DFT results

[r2SCAN+rVV10] substrate-free HfO2 film with a thickness of 8 cation layers, cut parallel to the (011) plane of the polar Pca21 crystal, polar axis c, with 1 × (O²⁻ added on the positive face and O²⁻ taken off on the negative face) per 37 Å² cell (remark: not checked against measurements; it may have no barrier to the lower form; only metastable; the k-mesh can miss a band edge): electron affinity (EA) based on the bulk conduction band edge, on the face with positive polarisation charge = 2.35 eV, electron affinity (EA) based on the bulk conduction band edge, on the face with negative polarisation charge = 0.67 eV
[scalar-relativistic ωB97M-V] isolated neutral F–Cd atom pair, most stable electronic state found, E = 0 for the dissociated atoms (remark: not checked against measurements): interaction energy ΔE_int at 0.5 Å = 865.9 eV, interaction energy ΔE_int at 0.6 Å = 479.9 eV, interaction energy ΔE_int at 0.7 Å = 280.1 eV, interaction energy ΔE_int at 0.8 Å = 170.3 eV, interaction energy ΔE_int at 0.9 Å = 106.2 eV, interaction energy ΔE_int at 1 Å = 67.16 eV
[r2SCAN ΔSCF on HSE06 geometries] nitrided SiO2 layer on the basal faces of 4H-SiC, Si atom (bonded to 4 C at 1.85 to 1.91 Å; 3.6 Å from the defect's centre; 5.7 Å into the 4H-SiC from the interface at the Si face (0001) of 4H-SiC) at interstitial H (charge -1; 7.1 Å into the 4H-SiC from the interface at the C face (000-1) of 4H-SiC) in a stack (remark: atoms' shifts narrowly missed their lab check; one small model of the interface; the frozen core made Si's shifts 12% too large in test molecules): Si 2p binding energy shift with respect to the average in the interior of defect-free 4H-SiC = -0.35 eV
[B2GP-PLYP-D3(BJ)//ωB97X-D3(BJ)] gaseous TiCpF, name: (cyclopentadienyl)fluorotitanium (remark: not checked against measurements): vertical ionization energy = 6.54 eV, first adiabatic ionization energy = 6.42 eV, E(neutral) − E(anion) with both at the neutral equilibrium geometry = 0.22 eV